1. In3Hg (space group R-3m, no. 166): DFT (r2SCAN) cell volume per atom 26.2 Å³/atom
2. CuTe2I (space group P2_1/c, no. 14): r2SCAN+rVV10 mh* along the heaviest direction 4.63 m_0, vertical energy spacing from the valence band edge to the next band below 0.05 eV, minimum energy separation to the next conduction band for states near the CBM 0.03 eV, closest approach in energy of the top valence band to the next lower band around the VBM 0.00 eV, averaged effective mass of the heavier carrier type (electron or hole) 2.90 m_0